Simulation summary

| Crystal | Space group | System | Functional | Remark | Result |
|---|---|---|---|---|---|
| Sm2PtNiP2 | Pmc21 | - | DFT-PBE | - | cell volume per atom 19.0 Å^3/atom |
| Fe9AuSn2 | Cmmm | - | MACE-MPA-0 (machine-learned potential) | - | G$_{VRH}$ 60.06 GPa; VRH Young's modulus 158.7 GPa |
| SnSiC2 | P-4m2 | on the lattice of GeSiC2 | DFT (LDA) | - | theoretical minimum direct energy gap 2.379 eV |
| Ni$_{4}$Pt$_{3}$PdSi$_{8}$ | Pm | - | DFT-PBEsol | - | mean Pd-site bond distance (CN = 10) 2.617 Å |
| Pb2ZrHfO6 | P4/mmm | at 9 GPa | DFT (LDA) | - | cell volume per atom 13.1 Å^3/atom |
| Al$_{2}$NP | P3m1 | -1% (0001) biaxial strain | DFT (LDA) | - | cell volume per atom 14.4 Å^3/atom |
| SnGe | Imm2 | - | DFT (LDA) | - | E$_{f}$ 0.05 eV per atom |
| Ga2AlP3 | P3m1 | - | DFT-PBEsol | - | D$_{calc}$ 3.548 g/cm³; mean distance to the closest neighbouring atom 2.358 Å; unit-cell parameter a 3.854 Å; c lattice constant 9.437 Å; mean P-site bond distance (CN = 4) 2.360 Å |
| Sb$_{3}$Se$_{2}$S | P$\bar{3}$m1 | with the lattice vectors of Bi$_{3}$Se$_{2}$S | DFT-PBE | doubtful | DOS within ~0.2 eV of E$_{F}$ 0.497 states/eV per atom |
| PdAg$_{2}$P$_{2}$O$_{7}$ | C2/c | +1% (010) biaxial strain | DFT-PBE | - | longest O–X distance (X = first-shell neighbor) 1.626 Å; strain perpendicular to the (010) plane -1.579 % |
| FeSi-type RuSi | - | +1.5% axial strain in the [111] direction | PET-OMat-S (machine-learned potential) | - | lowest optical phonon frequency at Γ (imaginary shown as negative) 132.6 1/cm |
| Al$_{3}$NiPtCo | Amm2 | - | DFT-PBEsol | - | DOS within ~0.2 eV of E$_{F}$ 0.537 states/eV per atom; electron spin polarization in an energy window around E$_{F}$ -14.87 %; largest atomic spin magnetic moment 0.569 μ_B |
| TiKSe$_{2}$ | R3m | (0001) plane strained biaxially by -4.5%, remaining dimensions unchanged | DFT (r2SCAN) | - | theoretical band gap 0.00 eV |
| Ge$_{7}$Si | P3m1 | +1% (0001) biaxial strain | DFT-PBE | - | strain energy 2.278 meV atom⁻¹; average of the two in-plane principal stresses (tension taken as positive) 1.427 GPa |
| YLaO$_{3}$ | P3m1 | - | DFT (r2SCAN) | - | theoretical minimum direct energy gap 4.951 eV |
| Ni$_{3}$PtGeSi$_{3}$ | Pm | uniaxial strain ∥ [100]: +2%, transverse dimensions constant | DFT (r2SCAN) | - | DOS within ~0.2 eV of E$_{F}$ 0.282 states/eV per atom; strain energy 4.400 meV atom⁻¹; axial stress under uniaxial loading (tensile positive) 5.363 GPa |